Simulation summary

formula  symmetry  case  functional  remark  isotropic ¹⁷⁷Hf hyperfine coupling a [MHz]  axial ¹⁷⁷Hf hyperfine coupling b (A∥ = a + 2b) [MHz]
polar orthorhombic hafnium oxide  Pca2₁  W(Hf) defect, charge 0, spin 1, about C1 symmetry, nucleus: Hf with 7 O at 2.03 to 2.25 Å, 3.48 Å from the atom with the most spin  r2SCAN on HSE06 geometries  hardly checked against measurements for such a metal; the electron may be partly the host's own; the isotropic part lacks core polarization  6.92  0.30